With rev-vdW-DF2//r2SCAN+rVV10, we obtain for the reaction O-[C5H13O2Si]* + HfCp2Me2 → O-Hf(C5H5)2Me* + [C5H13O2Si]Me (HfCp2Me2 = bis(cyclopentadienyl)dimethylhafnium) at a full inhibitor layer of trimethoxy(propyl)silane (bound by Si(nPr)(OMe)3 + H* → SiC5H13O2* + CH4O; 2.8 per nm²), less one molecule per cell, on OH-terminated amorphous SiO₂ (4.1 OH nm⁻²) (1.45 nm² supercell) (remark: not checked against measurements; a higher saddle may lie on the way; from a constrained structure, not a true saddle; one patch of a glass that a learned potential made; the slab has a lower form) a transition-state level, with the zero of energy at the separated reactants of 1.71 eV and an activation barrier relative to the adsorbed state of 2.43 eV.
With r2SCAN+rVV10, we obtain for the reaction Hf(NMe2)4 → C8H23HfN4* + H* (by C-H scission; Hf(NMe2)4 = tetrakis(dimethylamido)hafnium) at a full inhibitor layer of trimethoxy(propyl)silane (bound by Si(nPr)(OMe)3 → SiC6H15O3* + ½ H2; 1.9 per nm²) on clean (0001) surface of ruthenium (1.57 nm² supercell) (remark: not checked against measurements) a transition-state level, with the zero of energy at the separated reactants of 0.52 eV, an activation barrier relative to the adsorbed state of 1.30 eV, a change in transition-state energy due to the inhibitor (inhibited − uninhibited, most favorable site on each) of 4.09 eV and a reaction energy before product desorption, relative to the separated reactants of -0.04 eV.
With r2SCAN+rVV10, we obtain for the reaction HfCp(OMe)3 → Hf(C5H5)(OMe)2* + OMe* (HfCp(OMe)3 = (cyclopentadienyl)trimethoxohafnium) at a full inhibitor layer of acetylacetone (enol) (bound by Hacac → C5H7O2* + ½ H2; 2.7 per nm²) on clean (110) surface of tungsten (1.48 nm² supercell) (remark: not checked against measurements) a transition-state level, with the zero of energy at the separated reactants of 1.69 eV, an activation barrier relative to the adsorbed state of 2.36 eV, a change in transition-state energy due to the inhibitor (inhibited − uninhibited, most favorable site on each) of 5.00 eV and a reaction energy before product desorption, relative to the separated reactants of 0.43 eV.
With rev-vdW-DF2//r2SCAN+rVV10, we obtain for the reaction N-H* + Hf(OiPr)4 → N-Hf(OiPr)3* + iPrOH (Hf(OiPr)4 = tetraisopropoxohafnium) at a full inhibitor layer of acetic acid (bound by AcOH + NH2* → C2H3O2* + NH3; 4.3 per nm²) on non-crystalline Si₃N₄ with 4.3 surface NH₂ and 4.3 surface NH per square nanometer (1.16 nm² supercell) (remark: not checked against measurements; its edge-sharing tetrahedra may be unusually reactive; one patch of a glass that a learned potential made; the slab has a lower form) a transition-state level, with the zero of energy at the separated reactants of 0.88 eV, a change in transition-state energy due to the inhibitor (inhibited − uninhibited, most favorable site on each) of 1.76 eV, a reaction energy before product desorption, relative to the separated reactants of 0.54 eV and a reaction energy from the separated reactants to the separated products of 0.43 eV.